DFT results

[DFT-HSE06] RbHI2 in #140: calculated Eg (direct) = 4.786 eV